BeZn2Se2Te [P3m1], +0.75% biaxial strain in the (10-10) plane by r2SCAN -> calculated minimum direct energy gap 1.149 eV
PbHgSe2 [I-42d] by evGW0@r2SCAN -> calculated minimum direct energy gap 1.963 eV
hexagonal BaPtS3 [P63/mmc, #194] by HSE06 -> calculated minimum direct energy gap 1.897 eV
C12H12N2Te2 [P-1] by HSE06+D3(BJ) -> calculated minimum direct energy gap 2.179 eV
Fr3CuAg2Sb2 [C2/m] by DSH -> calculated minimum direct energy gap 2.056 eV
rhombohedral PbBi2S4 [R-3m, #166] by GW (G₀W₀@r2SCAN) -> calculated minimum direct energy gap 1.212 eV
monoclinic La2ZnPtO6 [C2/m, #12] by evGW0@PBEsol -> calculated minimum direct energy gap 3.430 eV
rhombohedral MgSiCl6 [R-3, #148] by GW (G₀W₀@r2SCAN) -> calculated minimum direct energy gap 5.883 eV